Simulation summary

DFT (r2SCAN) run on ZrTaPt₂Zn₂ (No. 59) finished: computed E_gap = 0.0 eV
DFT (r2SCAN) run on Sr₂Ga₂O₅ (No. 61) finished: computed E_gap = 3.8 eV
hybrid DFT (HSE06) run on silver bismuth disulfide (AgBiS₂) (No. 15) finished: computed E_gap = 0.7 eV [experiment: AgBiS2 (phase not stated): band gap = 0.9 eV (reflectivity)]
DFT (r2SCAN) run on Sc₄SeS₄ (No. 12) finished: computed E_gap = 0.0 eV